Computed values

With HISS, we obtain for a normal C-C bond near the interface between SiO2 and the polar faces of 4H-SiC (model 4) (1.1 Å into the 4H-SiC from interface 1, the Si face, (0001), of 4H-SiC against SiO2, total charge 0, reaction: C-C + H2 → C-H + H-C) (remark: one path at one site in one model; not checked against measurements) a forward barrier of 3.53 eV, a reverse barrier of 4.03 eV and a reaction energy (final less initial state) of -0.50 eV. With transition-state theory on optB88-vdW//r²SCAN+rVV10, we obtain for tricarbonyl(1,3-cyclohexadiene)ruthenium adsorbed on a full inhibitor layer of ethanol (bound by EtOH → C2H5O* + ½ H2; 5.7 per nm²) on bare Ru(0001) (1.57 nm² cell) (remark: not checked against measurements; it binds more strongly between the inhibitors; rates may be too high at low temperature; with estimated vibrations) a log10 of the rate constant of molecular desorption in s⁻¹ (150 °C) of 12.1. Calculations on a C atom (bonded to 3 H and C) of intact adsorbed Si(nPr)(OMe)3 on hydroxylated monoclinic HfO2(-111), with 2.3 terminal OH and 2.3 bridging OH per nm² (coverage 0.76 per nm²) with r²SCAN on r²SCAN+rVV10 geometries yield a Bader charge of C (ground state) of -0.02 e, a Bader charge of C (with the core hole, counting its charge) of -1.09 e and an adsorbate's gain of Bader electrons with the core hole (which overstates the charge transfer) of 0.09. With r²SCAN+rVV10, we obtain for an unsupported (001) slab of rutile SnO2 (space group P42/mnm) containing 3 cation layers (clean surface) (remark: not checked against measurements) a surface stress along the cell's 4.75 Å edge (positive if tensile) of 2.68 N/m, a surface stress perpendicular to the cell's 4.75 Å edge (positive if tensile) of 2.68 N/m and a magnitude of the shear surface stress along the cell's 4.75 Å edge of 3.07 N/m. Calculations on the dissociative attachment process e + RhOI2 → I + RhOI⁻ in the gas phase with r²SCAN-D4//ωB97X-D3(BJ) (remark: not checked against measurements) yield a thermochemical threshold energy at 0 K of -0.45 eV. With r²SCAN+rVV10, we obtain for surface-hydroxylated hexagonal La2O3(0001) with a rearranged, OH-bearing structure, after replacement of 7.5 × 10¹⁴ OH/cm² with Br (surface unit cell of 1.20 nm²) (remark: a rebuilt layer, which a real surface needn't reach; from a provisional projection) a mean ICOHP of the intact back bonds to O before the modification (surface La bonded to 2 Br of the added atoms) of -3.27 eV and a mean ICOHP of the intact back bonds to O after the modification (surface La bonded to 2 Br of the added atoms) of -4.13 eV. Calculations on titanium replacing silicon paired with a nitrogen vacancy (Ti_Si–V_N) in β-trisilicon tetranitride in P63/m (charge -2, spin 1/2, on the N site with 3 Si at a mean 1.74 Å, about Cs symmetry, nucleus: Si with 4 N at 1.67 to 1.75 Å, 2.99 Å from the atom with the most spin, mean of 2 alike) with HSE06 (remark: the isotropic part lacks core polarization) yield a principal ²⁹Si hyperfine value (smallest in size) of -11.6 MHz, a principal ²⁹Si hyperfine value (middle in size) of -12.3 MHz and a principal ²⁹Si hyperfine value (largest in size) of -14.0 MHz. With LAK ΔSCF on r²SCAN geometries, we obtain for a Zr atom (bonded to 6 O at 2.00 to 2.27 Å; 3.9 Å into the amorphous ZrO2 from the electrode's outer plane) in a stack of amorphous ZrO2 between Pt(111) electrodes (remark: atoms' shifts narrowly missed their lab check; one small model of the interface; the shift's zero is unsure by a few tenths of an eV) a core-level Zr 3d binding-energy shift (relative to the mean line 3 to 5.5 Å from the metal in the amorphous ZrO2) of 0.07 eV.